Computed values

lead zinc sulfide PbZnS2 (space group No. 187) by rev-vdW-DF2 (remark: doubtful) -> m_e* 0.23 m0
Zn3CdSSe3 (space group No. 160), uniaxial [1-100] strain of +2%, laterally clamped by DFT-PBEsol -> calculated VBM–CBM gap 0.9 eV
hafnium tin sulfide HfSn3S8 (space group No. 166), uniaxial [1-100] strain of -1.5% by DFT-PBE -> calculated VBM–CBM gap 0.6 eV
titanium molybdenum silicide Ti3MoSi4 (space group No. 6), uniaxial [010] strain of +3% by DFT-PBE -> unit-cell parameter a 4.947 Å, b-axis length 3.777 Å, lattice parameter c 6.343 Å, ρ 4.930 g/cm^3, mean nearest-neighbour (NN) spacing 2.491 Å, shortest center-to-vertex distance in the Mo coordination polyhedron 2.544 Å